Formula; Space group; Case; Functional; Remark; Result
Si–N bond cleavage in Si(NH2)F2-NH2 (silicon nitride cluster model) via acid hydrolysis with aqueous H3O⁺; -; 3 additional explicit water molecules, 1 M etchant, associative pathway, not the lowest path found; PBE0-D3(BJ)/SMD//B3LYP-D4; "this method missed its lab check; rough, as a constrained structure stands in for a saddle; ωB97M-V's Si-N barriers are far below those from measured etch rates"; Gibbs energy barrier at 25 °C (largest rise from the reactants or any minimum reached first) 66.8 kJ/mol
low quartz (SiO2); -; Sn(Si)-Cu(i), charge +1, atom: Sn with 4 O at 1.89 to 1.99 Å, part of the defect; HSE06 ΔSCF on r2SCAN geometries; such values missed their lab check, which had only other elements; core-level Sn 3d binding-energy shift (relative to Sn on Si's site at charge 0) 1.17 eV
amine-functionalized monoclinic HfO2(001) with 3.8 NH2/nm² and 3.8 OH/nm², both in bridging sites, after HF adsorption at 1.9 molecules/nm²; -; 1.05 nm² supercell; r2SCAN+rVV10; "a rebuilt layer, which a real surface needn't reach; the starting surface has a lower form"; "mean Bader charge before the modification (surface Hf bonded to 1 F of the added atoms) 2.68 e; mean Bader charge after the modification (surface Hf bonded to 1 F of the added atoms) 2.73 e; mean length of the intact back bonds to N, O before the modification (surface Hf bonded to 1 F of the added atoms) 2.130 Å; mean length of the intact back bonds to N, O after the modification (surface Hf bonded to 1 F of the added atoms) 2.145 Å"
Nb(110) with 0.8 Cl/nm² on the terrace; -; etch step *NbCl2 + *Cl → NbCl3(g) (the Nb is an adatom, and takes Cl from the terrace), 1.23 nm² supercell; r2SCAN+rVV10; "not checked against measurements; a higher saddle may lie on the way; the open-shell product is less sure; the saddle may be that of another motion"; overall barrier (largest rise from any state to a later one, desorption included) 6.06 eV
aqueous reaction Si(NHSiH3)3-NH2 + HF + CH3COOH (Si–N cleavage, silicon nitride cluster model); -; 3 additional explicit water molecules, 1 M preassociated etchant, associative pathway; LC-ωPBE-D3(BJ)/SMD//B3LYP-D4; this method missed its lab check; "Gibbs energy of the reactant complex relative to the separated reactants (25 °C) -18.3 kJ/mol; Gibbs energy of the first transition state relative to the separated reactants (Si-F forms, 25 °C) 8.5 kJ/mol; Gibbs energy of the intermediate relative to the separated reactants (adduct, 25 °C) -45.4 kJ/mol; Gibbs energy of the second transition state relative to the separated reactants (Si-N breaks, 25 °C) -16.4 kJ/mol; Gibbs energy of the product complex relative to the separated reactants (25 °C) -67.2 kJ/mol"
single gas-phase pair of neutral N and Pb atoms; -; lowest electronic state found, unrestricted calculation; scalar-relativistic r2SCAN; -; "net number of unpaired spins (0.5 Å apart) 1; net number of unpaired spins (0.6 Å apart) 1; net number of unpaired spins (0.7 Å apart) 1; net number of unpaired spins (0.8 Å apart) 1; net number of unpaired spins (0.9 Å apart) 1; net number of unpaired spins (1 Å apart) 1"
clean Ru(0001) surface; -; "reaction [C5H6O2]H* + HfCp(OMe)3 → [C5H6O2]Hf(C5H5)(OMe)2* + MeOH (HfCp(OMe)3 = (cyclopentadienyl)trimethoxohafnium) at a full inhibitor layer of acetylacetone (enol) (bound by Hacac → C5H7O2* + ½ H2; 2.5 per nm²), surface cell area 1.57 nm², p = 10 Pa"; transition-state theory on r2SCAN+rVV10; "not checked against measurements; with estimated vibrations"; "log10 of the net rate per site in s⁻¹, ignoring competing reactions (150 °C) -6.2; log10 of the net rate per site in s⁻¹, ignoring competing reactions (250 °C) -6.2; log10 of the net rate per site in s⁻¹, ignoring competing reactions (350 °C) -6.1"
fragmentation of gaseous SiBr2I⁺ to SiBr2⁺ and a neutral I atom; -; -; ωB97M-V//ωB97X-D3(BJ); not checked against measurements; dissociation energy at 0 K 3.10 eV
AlSb; F-43m, cubic; N(Sb), with 1 × 10²⁰ cm⁻³ of charge-neutral defects; r2SCAN + T-matrix and Boltzmann transport; this method missed its lab check; "reduction of the lattice thermal conductivity at 300 K 60 %; added thermal resistivity at 300 K 24 m K/kW"
amorphous Ga2O3 (a-Ga2O3); -; "O vacancy holding two H (charge +1; as one H on metal and a hydroxyl; the missing O was bonded to 3 Ga; nearest metals Ga at 2.0 Å, Ga at 2.2 Å, Ga at 2.6 Å, Ga at 2.7 Å and Ga at 2.9 Å)"; r2SCAN meta-GGA; "not checked against measurements; a learned potential made the glass; this form is never the stable one in HSE06"; "standard deviation of the whole ESR pattern from In, Ga and H hyperfine splittings 115.1 mT; standard deviation of the whole ESR pattern from In, Ga and H hyperfine splittings (without the nucleus that adds most) 10.5 mT; participation ratio of the spin (as a share of a cell of about 180 atoms) 0.025"
interstitial O in amorphous In-Zn-O with an In/Zn atomic ratio of 5/1; -; site optimized at q = 0 to a peroxide unit, with In neighbors 2.16 and 2.24 Å from one O and 2.16 and 2.28 Å from the other; HSE06 (relaxed in HSE06); "a learned potential made the glass; not checked against measurements, and a related check on crystals missed; one site in one model; includes a lasting rearrangement of the glass"; effective correlation energy U -0.82 eV
Si-rich a-SiN:H with 13 at.% H (Si52N56H16 model); -; reaction Si-H + H2O → Si-OH + H2 of one molecule with one Si-H bond, at one 1.49 Å bond picked for a low transition state and for a low product, with the attacked Si bonded to 2 H and 2 N, and the leaving H to 1 Si; r2SCAN+rVV10; "barely checked against measurements; the glass is a bond-switching model; probably about 0.2 eV too low, to judge by coupled cluster on molecules"; "transition-state energy (relative to the free gas and the empty glass) 0.88 eV; activation barrier (from the molecule's lowest state beside the bond) 1.40 eV"